Calculated properties

Calculations on Na2MnF6 (P-31m, trigonal) (antiferromagnetic order between adjacent (0001) planes) with r²SCAN yield a crystal density of 3.238 g cm⁻³ and a ⟨d_NN⟩ of 1.917 Å. With PBEsol, we obtain for TaNb2Co8Al (R3m, rhombohedral) (antiferromagnetic order between adjacent (11-20) planes) a crystal density of 10.00 g cm⁻³ and a ⟨d_NN⟩ of 2.440 Å. Calculations on Sc2InS (P63/mmc, hexagonal) with r²SCAN yield a crystal density of 4.677 g cm⁻³, a ⟨d_NN⟩ of 2.683 Å, a lattice parameter along the a axis of 3.582 Å, a length of lattice vector c of 15.13 Å and a mean distance d_avg of the 6 nearest atoms from the S site of 2.547 Å. Calculations on Rh2ZnNiBi8 (I4/mmm, tetragonal) with PBEsol yield a crystal density of 11.13 g cm⁻³, a ⟨d_NN⟩ of 2.874 Å, a lattice parameter along the a axis of 6.694 Å, a length of lattice vector c of 13.33 Å and a mean distance d_avg of the 8 nearest atoms from the Ni site of 2.863 Å. Calculations on K4Co7O16 (P21, monoclinic) with r²SCAN yield a crystal density of 4.110 g cm⁻³, a ⟨d_NN⟩ of 1.906 Å, a cell parameter along the b axis of 9.354 Å, a conventional unit cell angle β of 90.19 ° and an average distance from the K site to its first coordination shell of 2.599 Å. Calculations on BaLa2CaS5 (I4/mcm, tetragonal) with r²SCAN yield a crystal density of 4.248 g cm⁻³, a ⟨d_NN⟩ of 2.772 Å, a lattice parameter along the a axis of 8.064 Å, a length of lattice vector c of 14.80 Å and a mean distance d_avg of the 4 nearest atoms from the Ca site of 2.570 Å. With r²SCAN, we obtain for Al3NAs2 (P-3m1, trigonal) a crystal density of 4.650 g cm⁻³, a ⟨d_NN⟩ of 2.398 Å, a lattice parameter along the a axis of 3.390 Å, a length of lattice vector c of 8.785 Å and a mean distance d_avg of the 6 nearest atoms from the N site of 2.261 Å. Calculations on HfZrIrCo (F-43m, cubic) with r²SCAN (remark: not the ground state) yield a crystal density of 12.65 g cm⁻³, a ⟨d_NN⟩ of 2.810 Å, a lattice parameter along the a axis of 6.491 Å and a mean distance d_avg of the 8 nearest atoms from the Ir site of 2.810 Å. With r²SCAN, we obtain for Mg4RhPd2Ag (R-3m) a crystal density of 6.805 g cm⁻³, a ⟨d_NN⟩ of 2.688 Å, a lattice parameter along the a axis of 4.478 Å, a length of lattice vector c of 21.96 Å and a mean distance d_avg of the 14 nearest atoms from the Pd site of 2.926 Å. Calculations on MnIr2Ge (Fm-3m, cubic) with PBEsol yield a crystal density of 15.35 g cm⁻³, a ⟨d_NN⟩ of 2.620 Å, a lattice parameter along the a axis of 6.052 Å and a mean distance d_avg of the 8 nearest atoms from the Mn site of 2.620 Å. Calculations on Ti4AuAsO2 (P-6m2, hexagonal) with r²SCAN yield a crystal density of 7.724 g cm⁻³, a ⟨d_NN⟩ of 2.264 Å, a lattice parameter along the a axis of 3.191 Å, a length of lattice vector c of 12.07 Å and a mean distance d_avg of the 6 nearest atoms from the O site of 2.131 Å. Calculations on TiSHCl (R3m, rhombohedral) with r2SCAN+D3(BJ) yield a crystal density of 3.320 g cm⁻³, a ⟨d_NN⟩ of 2.183 Å, a lattice parameter along the a axis of 3.261 Å, a length of lattice vector c of 18.96 Å and a mean distance d_avg of the 3 nearest atoms from the Ti site of 1.883 Å.